Computed values

gas-phase dissociative electron attachment e⁻ + PCl2(NEt2) → PCl(NEt2) + Cl⁻ by ωB97M-V//ωB97X-D3(BJ) (remark: not checked against measurements) -> thermochemical threshold Eth(0 K) -0.01 eV
dissociative electron ionisation of an isolated ReF₂ molecule giving neutral ReF, F⁺ and 2 outgoing electrons by r2SCAN-D4//ωB97X-D3(BJ) (remark: not checked against measurements; a ground state's spin is unsure) -> thermochemical threshold Eth(0 K) 23.20 eV
gas-phase dissociative ionization e⁻ + GaH3(thf) → GaH2(thf)⁺ + H + 2 e⁻, thf: tetrahydrofuran by B2GP-PLYP-D3(BJ)//ωB97X-D3(BJ) (remark: not checked against measurements) -> thermochemical threshold Eth(0 K) 8.60 eV
gas-phase negative ion formation via e⁻ + GeBr₂I₂ → GeBr₂I + I⁻ by PBE0-D3(BJ)//ωB97X-D3(BJ) (remark: not checked against measurements) -> thermochemical threshold Eth(0 K) -0.61 eV
gas-phase ion-pair formation e⁻ + Si(NMe2)(OMe) → Si(NMe2)⁺ + OCH3⁻ + e⁻ by r2SCAN-D4//ωB97X-D3(BJ) (remark: not checked against measurements) -> thermochemical threshold Eth(0 K) 9.49 eV
gas-phase dissociative ionization e⁻ + Ti(MeCp)I3 → Ti(MeCp)I2⁺ + I + 2 e⁻ by ωB97M-V//ωB97X-D3(BJ) (remark: not checked against measurements) -> thermochemical threshold Eth(0 K) 9.55 eV
e + MgCl(SH) → SH + MgCl+ + 2e (dissociative ionization, gas phase) by r2SCAN-D4//ωB97X-D3(BJ) (remark: not checked against measurements) -> thermochemical threshold Eth(0 K) 11.21 eV
capture of a free electron by vapor-phase CF₃SO₃H with dissociation to SO₂(OH)⁻ + CF₃, parent molecule: trifluoromethanesulfonic acid by ωB97M-V//ωB97X-D3(BJ) (remark: not checked against measurements) -> thermochemical threshold Eth(0 K) -0.35 eV
the gas-phase ion-pair formation e⁻ + SiF2(NiPr2) → SiF2⁻ + NiPr2⁺ (rearranged) + e⁻ by B2GP-PLYP-D3(BJ)//ωB97X-D3(BJ) (remark: not checked against measurements) -> thermochemical threshold Eth(0 K) 6.84 eV
electron-impact fragmentation of C₂F₅CN gas into the cation CF₂CF₂CN⁺ and the atomic anion F⁻, parent molecule: pentafluoropropionitrile by B2GP-PLYP-D3(BJ)//ωB97X-D3(BJ) (remark: not checked against measurements) -> thermochemical threshold Eth(0 K) 11.29 eV
gas-phase dissociative ionization e⁻ + Zn(tBu) → Zn⁺ + tBu + 2 e⁻ by ωB97M-V//ωB97X-D3(BJ) (remark: not checked against measurements) -> thermochemical threshold Eth(0 K) 9.63 eV
the gas-phase dissociative ionization e⁻ + Ga(SiH3)3 → Ga(SiH3)2 + SiH3⁺ + 2 e⁻ by B2GP-PLYP-D3(BJ)//ωB97X-D3(BJ) (remark: not checked against measurements) -> thermochemical threshold Eth(0 K) 10.83 eV